Crystal & Symmetry & System & Theory & Result \\
\hline
Cs2PbO2 & P-1 & - & HSE06 with spin-orbit coupling & n-side electron DOS mass 0.89 m0; theoretical E_g^dir − E_g 0.00 eV \\
K₃HgO & P2₁/m & - & DFT-r2SCAN & bulk modulus K 15 GPa \\
GaAs & - & temperature: 900 & Boltzmann equation in r2SCAN & Tr(κ_L)/3 at 900 K from DFT (r2SCAN) and the Boltzmann transport equation 11.80 W m⁻¹ K⁻¹; smallest eigenvalue of the κ_L tensor at 900 K (r2SCAN-BTE) 11.80 W m⁻¹ K⁻¹; κ_L,max/κ_L,min at 900 K (r2SCAN, BTE) 1.00; average phonon broadening relative to mode frequency at 900 K from the BTE with the r2SCAN functional 2.00 %; wave-like tunneling fraction of the lattice thermal conductivity at 900 K from the Boltzmann transport equation with r2SCAN 0.93 % \\
monoclinic V6C5 & C2/m & - & DFT-r2SCAN & E_f -0.66 eV per atom \\